First-principles data

| formula | space group | case | functional | remark | surface energy [J/m2] |
|---|---|---|---|---|---|
| K-Hg compound KHg2 | Imma, no. 74 | (100)-oriented surface, film thickness 7.6 Å | r2SCAN meta-GGA | - | 0.30 |
| orthorhombic BaCl2(010) surface | - | film thickness 4.7 Å | DFT (PBEsol) | - | 0.19 |
| lithium chromium fluoride (Li2CrF6) | P42/mnm, no. 136 | (100)-oriented surface, film thickness 9.1 Å | PET-OMat-S (machine-learned potential) | - | 0.79 |
| V-W compound VW3 | Cmmm, no. 65 | (010)-oriented surface, film thickness 8.9 Å | r2SCAN+SOC | doubtful: it includes the strain energy of another functional's geometry | 3.42 |